crystal  space group  method  elastic constant C44 [GPa]  Poisson's ratio (Hill average)
tetragonal gold gallium selenide AuGaSe₂  I4̄2m  PET-OMAD-S (machine-learned potential)  0.68  0.370